First-principles data

triclinic CoIrSb2O8 in #2 | GGA-PBEsol | computed band gap 0.00 eV
monoclinic SrMg2PbTe4 in #10 | WC (remark: doubtful) | directionally averaged hole effective mass (harmonic mean) 0.348 m_e
tetragonal MoCo2Cu in #139 | HSE | computed band gap 0.00 eV
hexagonal InB2 in #191 | r²SCAN (remark: doubtful) | real refractive index (589 nm) 0.396
BePb3S4 in P-43m | vdW-DF2 (remark: without LO-TO splitting) | maximum zone-center phonon frequency (no LO-TO splitting) 283 cm^-1
Mn2RhCoAs2 in Pm | GGA-PBE | V/N 13.9 A^3/atom
monoclinic Nb3VAs4Te4 in #5, 8 GPa | r²SCAN | longest V–X distance (X = first-shell neighbor) 3.027 angstrom | ΔV/V -7.864 %
orthorhombic Ba4AgAuO6 in #63, 15 GPa | r²SCAN | electron band mass 1.04 m_e
tetragonal phosphorus in #139 | LDA (VWN) | N(E) within ~0.2 eV of EF 0.603 states/eV per atom
cubic AgCr4MnSe8 in #216, -2.4% biaxial strain parallel to (001) | r²SCAN | N(E) within ~0.4 eV of EF 0.233 states/eV per atom | DOS spin polarization near EF 76.51 % | largest local spin magnetic moment μ_spin 4.101 μB
tetragonal Ba2BiPbS6 in #123 | r²SCAN | V/N 28.3 A^3/atom
monoclinic Ni3GeS4 in #7 | PBEsol+DMFT | computed band gap 0.00 eV